DFT results

| Formula | Symmetry | Theory | Magnetic moment per atom [Bohr magnetons per atom] |
|---|---|---|---|
| BiGaSe3 | P21/m, #11 | r²SCAN+rVV10 | 0.00 |
| BeSnAsP | Cc | r²SCANh | 0.00 |
| Pt5Se2 | C2/c | r2SCAN | 0.00 |
| KCo4Sb12 | Im-3 | PBEsol | 0.00 |
| GaLa3Te2 | Fddd, #70 | HSE06 | 0.00 |
| Na2HgSiSe4 | I-4 | r²SCANh | 0.00 |
| SrPH | R3m | HSE06+D3 | 0.00 |
| Co4MnTa | F-43m, #216 | OFR2 | 1.35 |
| CuGd2RbSe4 | Cmcm, #63 | r2SCAN | 0.00 |
| CdBe4Te5 | I-4m2 | HSE06+D3 | 0.00 |
| Al2Mg3N4 | C2/c, #15 | r²SCANh | 0.00 |
| InNaSn2 | P212121, #19 | r2SCAN | 0.00 |
| wurtz-stannite CdLi2S4Sn | - | HSE06 | 0.00 |
| CaZrTi2O7 | P-1 | r²SCAN+rVV10 | 0.00 |
| YNb6Sn6 | P6/mmm | r2SCAN | 0.00 |
| SrGaSbO5 | C2/c | r2SCAN | 0.00 |